DFT results

Fe5Ga3 [Cmmm] | r²SCAN+rVV10 | net magnetization 1.62 μ_B/atom
Sc5In6 [Immm] | DFT (PBEsol) | net magnetization 0.00 μ_B/atom
triclinic Nb₂Sb₄O₁₁ [#2] | r2SCAN meta-GGA | net magnetization 0.00 μ_B/atom
rhombohedral SmYFe₆ [#160] | r2SCAN meta-GGA (remark: 4f moments left out) | net magnetization 1.67 μ_B/atom